crystal; space group; method; enthalpy of formation [eV/atom]
FeCo2Ni; P-6m2; SevenNet-l3i5 (machine-learned potential); 0.05
Gd3SnC; Pm-3m; SevenNet-0 (machine-learned potential); -0.65